crystal, system, method, change in the cation's energy on relaxing from the neutral's geometry [eV], change in the anion's energy on relaxing from the neutral's geometry [eV]
gaseous ClO, name: chlorine monoxide, ωB97M-V//ωB97X-D3(BJ), -0.19, -0.15